DFT results

| Crystal | Space group | System | Theory | Remark | Result |
|---|---|---|---|---|---|
| 3C-SiC(001)-2×1, otherwise covered with H | - | reaction H2(g) + Cl* → H* + HCl(g) (exchange with a surface group; the two bonds swap partners) at a surface Si atom, with an H-terminated Si neighbour, 1.52 nm² supercell | HSE06-D3(BJ)//r2SCAN+rVV10 | not checked against measurements | adsorption energy before reaction (negative if bound) -0.06 eV; reaction energy from separated reactants to separated products 0.83 eV; E(adsorbed products) − E(separated reactants), before desorption 0.63 eV; E_des (product) 0.20 eV |
| Pt diffusion along the Rh(111)/Al-terminated α-Al2O3(0001) coincidence interface | - | coincidence-site match of 3:1 surface cells, θ = 30°, Al2O3 strain -2.2%, -2.2% | GGA-PBEsol | the same calculation in r2SCAN missed its lab check; an idealized interface; the cell's two interfaces act on each other across the thin layer | migration energy of the Pt–vacancy pair on Rh sites along [-101] 1.73 eV; migration energy of the Pt–vacancy pair on Rh sites along [1-21] 1.73 eV |
| pristine (001) facet of C54-type TiSi2 | - | C atom (bonded to 3 H and C, and to Ti of the surface) of intact adsorbed SiH3(NiPr2), 0.64 nm⁻² coverage | RPBE ΔSCF on r2SCAN+rVV10 geometries | not checked against measurements; the thin slab distorts; the surface is metastable, as it has a lower form; a bond of the surface opens | E_B(C 1s) + Φ(adsorbate-free surface) − E_B(C 1s, C bonded to 3 H and C in SiH3(NiPr2) gas) -1.56 eV |
| amorphous oxide with a metal composition of In:Ga:Zn = 10:1:1 | - | O atom (bonded to 4 In; 2.72 Å from the defect) at an O vacancy (charge +2; the missing O was bonded to 4 In; nearest metals In at 2.1 Å, In at 2.4 Å, In at 2.4 Å, In at 2.7 Å and In at 3.6 Å) | r²SCAN | not checked against measurements; a learned potential made the glass; without the cell's charged background, about 0.2 eV higher per unit of positive charge; with the core hole its sign may differ | initial-state ΔBE(O 1s) vs. the O mean in the defect-free film 0.20 eV; initial-state O 1s core-level shift (CLS) from the same atom's binding energy in the pristine structure 0.45 eV |
| monoclinic HfO2 | P21/c | Ca on Hf's site next to N on O's site, charge +3, at a 3-fold site of O, C1 symmetry, local vibrational mode: the highest of 2 | HSE06 at r2SCAN's lattice | its lab check passed, but had no case like this; the structure may be metastable in r2SCAN | harmonic frequency calculated in the 96-atom host supercell with one k-point 1044 cm⁻¹ |
| fivefold-coordinated site on the α-AlF3 (01-12) surface | - | reaction Al(OiPr)3* → Al vacancy + Al(OiPr)3(g) at a top Al atom (originally bonded to 5 F), 1.92 nm² supercell | HSE06-D3(BJ)//r2SCAN+rVV10 | not checked against measurements; a state may be metastable | energy to desorb the etch product 4.93 eV |
| La3Rh4Ge4 | Immm | r²SCAN geometry, a < b < c setting | r2SCAN with spin–orbit coupling | - | specific Sharvin conductance, (001) plane 0.173 ×10¹⁵ S/m²; specific Sharvin conductance, (100) plane 0.388 ×10¹⁵ S/m²; specific Sharvin conductance, (010) plane 0.344 ×10¹⁵ S/m²; specific Sharvin conductance, (110) plane 0.363 ×10¹⁵ S/m²; specific Sharvin conductance, (101) plane 0.386 ×10¹⁵ S/m²; specific Sharvin conductance, (011) plane 0.341 ×10¹⁵ S/m² |
| V | Im-3m | one chlorine atom captured by a single vacancy, chlorine uptake from gaseous Cl2 at a site bordered by 10 V, counting the cost of creating the vacancy | RPBE on rescaled r2SCAN geometries | not checked against measurements; run without spin, though r2SCAN would give the crystal moments | energy of solution ΔE_sol (ZPE not included) 1.50 eV; dissolution energy with r2SCAN zero-point correction 1.52 eV |
| α-cristobalite SiO2(101) with 4.9 single silanols per nm² | - | etch step (*O)2HfF2 + HF(g) + H2O(g) → (*O)HfF3 + *OH + H2O(g) (HF breaking the Hf-O back bond, with H2O as the proton's relay; once the site has reacted with 1 HF; Hf in place of the reacting Si atom; the site also has a dative bond to *OH), 1.63 nm² cell | r2SCAN+rVV10 | the path runs on past a lower adduct | ΔE_ZPE (separated reactants → separated products) 0.11 eV |
| cubic Y2O3 | Ia-3 | substitutional Al on the Y site (Al_Y), charge +2, spin 1, on the Y site with 6 O at a mean 2.28 Å, about C2 symmetry, nucleus: Y with 6 O at 2.22 to 2.43 Å, 2.24 Å from the atom with the most spin, mean of 2 alike | DD-PBE0 on HSE06 geometries | - | spin density integrated over the atom's Voronoi cell -0.013 electrons |
| am-Ga2O3 | - | O atom (bonded to 3 Ga; 2.92 Å from the defect) at an O vacancy (charge +2; the missing O was bonded to 3 Ga; nearest metals Ga at 1.9 Å, Ga at 2.2 Å, Ga at 2.9 Å, Ga at 3.0 Å and Ga at 3.2 Å) | r²SCAN | such values missed their lab check; a learned potential made the glass; includes a lasting rearrangement of the glass | electric quadrupole coupling constant C_Q of the O-17 nucleus 5.70 MHz; EFG asymmetry parameter η 0.62 |
| MgAl2O4 in non-crystalline form | - | reaction Mg-O + HF → Mg-F + H-O of one molecule with one Mg-O bond, for one 1.96 Å bond chosen for a low-energy transition state, attacked Mg bonded to 5 O, leaving O bonded to 2 Al and 1 Mg at 109° and 133° to that bond | r2SCAN+rVV10 | not checked against measurements; a learned potential made the glass; other bonds change too; the search is unsure in glasses with a metal | energy of the molecular precursor state relative to the gas-phase molecule plus the empty glass -0.62 eV |
| gas-phase reaction HfH2F2 + H2 → HfH3F + HF | - | - | ωB97X-D3(BJ) | - | distance between the Hf and F atoms of the reacting bond in the first reactant 1.89 Å; Mayer's bond order for the reacting hafnium-fluorine bond in the first-listed reactant 1.01; Hirshfeld partial charge on the Hf atom of the first reactant 0.87 e; d(H–H) of the reacting bond in the second reactant 0.76 Å; Mayer bond order (MBO) of the second reactant's reacting H–H bond 1.00 |
| wurtzite AlN | P63mc | Hf on Al's site next to Sc on Al's site, charge 0, spin 1/2, about C1 symmetry, nucleus: Al with 4 N at 1.88 to 1.89 Å, 5.32 Å from the atom with the most spin | HSE | the isotropic part lacks core polarization | smallest-magnitude principal value of the ²⁷Al hyperfine tensor 17.2 MHz; ²⁷Al principal hyperfine constant A_ii (middle in magnitude) 17.2 MHz; ²⁷Al principal hyperfine constant A_ii (largest in magnitude) 19.8 MHz |
| H at the Σ7 (321) symmetric tilt boundary with a [-111] tilt axis in fcc iridium | - | 1.21 at/nm² of solute | r²SCAN | this method missed its lab check | impurity segregation energy at its preferred segregation site, relative to its preferred site in bulk iridium (negative if bound) -0.75 eV |
| HfZrO4 | P-1 | substitutional Co on the Hf site (Co_Hf), ordered alloy, under the most favorable growth conditions for the defect, Δμ_Co = -1.77 eV and Δμ_Hf = -9.21 eV relative to the elemental phases | r2SCAN with HSE06 band edges | a lower state may be missing; not checked against measurements | defect formation energy ΔH_D,q (q = +2, E_F = E_V) 1.33 eV |